Simulation summary

r2SCAN+rVV10//rev-vdW-DF2 run on CH₃CH₂OH* → CH₂CH₂OH* + H* on Rh(111) precovered with 3.0 CH₂CHCH₂/nm², surface cell area 1.01 nm² (remark: the same calculation in rev-vdW-DF2 missed its lab check on clean surfaces' barriers; the slab's lower magnetic state isn't used; it binds differently on the clean surface) finished: transition-state destabilization relative to the clean surface, both energies referenced to the gas (positive = less stable) = 0.40 eV
optB88-vdW//rev-vdW-DF2 run on the reaction RuCp2* → Ru(cyclo[CCHCHCHCH])(Cp)* + H* on Ru(10-15) precovered with 8.9 CO per nm², 1.69 nm² cell (remark: the same calculation in rev-vdW-DF2 missed its lab check on clean surfaces' barriers; it binds differently on the clean surface) finished: transition-state destabilization relative to the clean surface, both energies referenced to the gas (positive = less stable) = 2.64 eV
r2SCAN+rVV10//rev-vdW-DF2 run on Si₂H₆* dissociation to 2 SiH₃* on the Si termination of Mo₃Si(110), precovered with 8.9 Si per nm², surface cell area 1.35 nm² (remark: the same calculation in rev-vdW-DF2 missed its lab check on clean surfaces' barriers; it binds differently on the clean surface; the clean surface's value is doubtful) finished: transition-state destabilization relative to the clean surface, both energies referenced to the gas (positive = less stable) = 1.99 eV
optB88-vdW//rev-vdW-DF2 run on the reaction Nb(CH3)* → Nb* + CH3* on Si-terminated NbSi2(10-12) precovered with 9.8 Si per nm², 1.53 nm² cell (remark: the same calculation in rev-vdW-DF2 missed its lab check on clean surfaces' barriers; the surface itself rearranges; the clean surface's value is doubtful) finished: transition-state destabilization relative to the clean surface, both energies referenced to the gas (positive = less stable) = -0.60 eV
rev-vdW-DF2 run on reaction Ir(MeCp)(cod)* → Ir(cod)* + (MeCp)* on Ir(211) precovered with 7.7 NH per nm², 1.82 nm² cell, cod: 1,5-cyclooctadiene (remark: this method missed its lab check on clean surfaces' barriers; it binds differently on the clean surface) finished: transition-state destabilization relative to the clean surface, both energies referenced to the gas (positive = less stable) = 3.81 eV
optB88-vdW//rev-vdW-DF2 run on SiH₃N(CH₃)₂(ads) → N(CH₃)₂(ads) + SiH₃(ads) on Si-terminated MoSi₂(112) (tetragonal phase) precovered with 2.4×10¹⁴ (CH₃)₃CN per cm², surface cell area 1.65 nm² (remark: the same calculation in rev-vdW-DF2 missed its lab check on clean surfaces' barriers; DFT didn't follow the whole path; it binds differently on the clean surface; the clean surface's cell may differ in width) finished: transition-state destabilization relative to the clean surface, both energies referenced to the gas (positive = less stable) = 1.64 eV
RPBE//rev-vdW-DF2 run on Cl transfer to the surface (TaCl₅* → TaCl₄* + Cl*) on the Al-terminated Al₃Ta(110) slab with a preadsorbed H layer of 17.2 atoms nm⁻², surface cell area 1.4 nm² (remark: the surface itself rearranges; the search may have missed a lower arrangement of the layer; may include a further rebuilding of the surface; it binds differently on the clean surface) finished: transition-state destabilization relative to the clean surface, both energies referenced to the gas (positive = less stable) = 0.38 eV
optB88-vdW//rev-vdW-DF2 run on reaction RuCl2(CO)3* + H* → RuCl(CO)3* + HCl* on Ru/Si-terminated CsCl-type RuSi(110) precovered with 10.3 H per nm², surface cell area 0.97 nm² (remark: the same calculation in rev-vdW-DF2 missed its lab check on clean surfaces' barriers; the clean surface was searched harder than the layer) finished: transition-state destabilization relative to the clean surface, both energies referenced to the gas (positive = less stable) = 1.60 eV
r2SCAN+rVV10//rev-vdW-DF2 run on the reaction SiHCl3* → SiCl3* + H* on Co/Si-terminated CoSi(100) precovered with 8.5 Cl per nm², 1.17 nm² cell (remark: the same calculation in rev-vdW-DF2 missed its lab check on clean surfaces' barriers; the layer rearranges into a higher form than its reference, and a lower one may exist; the slab's lower magnetic state isn't used; it binds differently on the clean surface; the clean surface's value is doubtful) finished: transition-state destabilization relative to the clean surface, both energies referenced to the gas (positive = less stable) = 2.79 eV
r2SCAN+rVV10//rev-vdW-DF2 run on the reaction WCl6* → WCl5* + Cl* on Si-terminated tetragonal WSi2(112) precovered with 4.8 I per nm², 1.24 nm² cell (remark: the same calculation in rev-vdW-DF2 missed its lab check on clean surfaces' barriers; the saddle has no imaginary mode on a rigid slab; the layer rearranges into a higher form than its reference, and a lower one may exist; it binds differently on the clean surface) finished: transition-state destabilization relative to the clean surface, both energies referenced to the gas (positive = less stable) = 2.43 eV
rev-vdW-DF2 run on HCOOH* → COOH* + H* on Mo(321) precovered with 3.0 (CH₃)₃CN/nm², surface cell area 1.67 nm² (remark: this method missed its lab check on clean surfaces' barriers; the layer has a lower arrangement that the search missed; counts from the reactant's rearranged layer; the search may have missed a lower arrangement of the layer; the clean surface's cell may differ in width) finished: transition-state destabilization relative to the clean surface, both energies referenced to the gas (positive = less stable) = 0.20 eV
optB88-vdW//rev-vdW-DF2 run on H transfer to the surface (SiH₃N(CH₃)₂* → SiH₂N(CH₃)₂* + H*) on the Si-terminated NiSi₂(111) slab with a preadsorbed Cl layer of 8.7 atoms nm⁻², surface cell area 1.15 nm² (remark: the same calculation in rev-vdW-DF2 missed its lab check on clean surfaces' barriers; the surface itself rearranges; the layer rearranges into a higher form than its reference, and a lower one may exist; it binds differently on the clean surface) finished: transition-state destabilization relative to the clean surface, both energies referenced to the gas (positive = less stable) = 1.56 eV
r2SCAN+rVV10//rev-vdW-DF2 run on reaction HF* → F* + H* on Si-terminated MnP-type RhSi(011) (axes b < a < c) precovered with 10.1 F per nm², surface cell area 1.58 nm² (remark: the same calculation in rev-vdW-DF2 missed its lab check on clean surfaces' barriers; the layer has a lower arrangement that the search missed; the surface itself rearranges; counts from the reactant's rearranged layer; the top may be too high, as its layer is in a higher form than the reactant's; may include a further rebuilding of the surface) finished: transition-state destabilization relative to the clean surface, both energies referenced to the gas (positive = less stable) = 0.24 eV
RPBE//rev-vdW-DF2 run on reaction AlCl3* → AlCl2* + Cl* on Al-terminated RuAl(100) precovered with 1.9 dmbd per nm², 1.61 nm² cell, dmbd: 2,3-dimethylbutadiene (remark: the saddle has no imaginary mode on a rigid slab; the layer rearranges into a higher form than its reference, and a lower one may exist; the clean surface's cell may differ in width; the clean surface's value is doubtful) finished: transition-state destabilization relative to the clean surface, both energies referenced to the gas (positive = less stable) = 1.20 eV
RPBE//rev-vdW-DF2 run on reaction SiCH3* → CH3* + Si* on Si-terminated TaSi2(10-12) precovered with 11.8 Si per nm², surface cell area 1.53 nm² (remark: the barrier may be too high, as the path starts above the reactants' lowest state) finished: transition-state destabilization relative to the clean surface, both energies referenced to the gas (positive = less stable) = 0.71 eV
RPBE//rev-vdW-DF2 run on reaction C₂H₂* → CHC* + H* on Ni-terminated δ-Ni₂Si(100) (axes b < a < c) precovered with 19.1 Si per nm², surface cell area 1.05 nm² (remark: the surface itself rearranges; only an estimate, as no saddle converged) finished: transition-state destabilization relative to the clean surface, both energies referenced to the gas (positive = less stable) = -0.13 eV
RPBE//rev-vdW-DF2 run on reaction Sc(MeCp)3* → Sc(cyclo[C(CH2)CHCHCHCH])(MeCp)2* + H* on Al/Sc-terminated Al3Sc(111) precovered with 3.4 C2H5 per nm², surface cell area 2.03 nm² (remark: the surface itself rearranges; the layer rearranges into a higher form than its reference, and a lower one may exist) finished: transition-state destabilization relative to the clean surface, both energies referenced to the gas (positive = less stable) = 1.74 eV
rev-vdW-DF2 run on reaction Co(tmeda)Cl2* → Co(tmeda)Cl* + Cl* on Si-terminated CoSi2(111) precovered with 5.4 CH3 per nm², 1.49 nm² cell, tmeda: tetramethylethylenediamine (remark: this method missed its lab check on clean surfaces' barriers; the surface itself rearranges; the barrier may be too low, as DFT didn't follow the whole path; the clean surface was searched harder than the layer) finished: transition-state destabilization relative to the clean surface, both energies referenced to the gas (positive = less stable) = 0.18 eV
r2SCAN+rVV10//rev-vdW-DF2 run on decomposition of surface-bound SiF₄ to surface-bound SiF₃ and F on Si-terminated PtSi(011) (b < a < c) bearing an Si precoverage of 10.1 per nm², surface cell area 1.58 nm² (remark: the same calculation in rev-vdW-DF2 missed its lab check on clean surfaces' barriers; the clean surface was searched harder than the layer) finished: transition-state destabilization relative to the clean surface, both energies referenced to the gas (positive = less stable) = 0.01 eV
rev-vdW-DF2 run on elementary step Si₂H₆* → SiH₃SiH₂* + H* on NiSi(111) (Ni/Si termination, CO precoverage 8.6 nm⁻²), surface cell area 1.16 nm² (remark: this method missed its lab check on clean surfaces' barriers; the surface itself rearranges; the layer rearranges into a higher form than its reference, and a lower one may exist; it binds differently on the clean surface; the clean surface's value is doubtful) finished: transition-state destabilization relative to the clean surface, both energies referenced to the gas (positive = less stable) = 1.31 eV
r2SCAN+rVV10//rev-vdW-DF2 run on surface AlH(CH₃)₂ splitting into AlH(CH₃) and CH₃, all adsorbed, on Al/Ir-terminated IrAl(110) precovered with 2.9 PF₃ per nm², surface cell area 1.02 nm² (remark: the same calculation in rev-vdW-DF2 missed its lab check on clean surfaces' barriers; the layer rearranges into a higher form than its reference, and a lower one may exist; the clean surface was searched harder than the layer) finished: transition-state destabilization relative to the clean surface, both energies referenced to the gas (positive = less stable) = 0.21 eV
RPBE//rev-vdW-DF2 run on reaction Co(tmeda)* → Co(CH3N(CH2)CH2CH2N(CH3)CH3)* + H* on Al/Co-terminated CoAl(110) precovered with 5.5 AlCl per nm², 0.91 nm² cell, tmeda: tetramethylethylenediamine (remark: it binds differently on the clean surface) finished: transition-state destabilization relative to the clean surface, both energies referenced to the gas (positive = less stable) = 1.45 eV
optB88-vdW//rev-vdW-DF2 run on the reaction Ti(CH3)Cl3* → Ti(CH3)Cl2* + Cl* on Al-terminated Al3Ti(110) precovered with 17.9 Ti per nm², 1.4 nm² cell (remark: the same calculation in rev-vdW-DF2 missed its lab check on clean surfaces' barriers; the surface itself rearranges; the program warned about an electronic state; the clean surface was searched harder than the layer) finished: transition-state destabilization relative to the clean surface, both energies referenced to the gas (positive = less stable) = -4.55 eV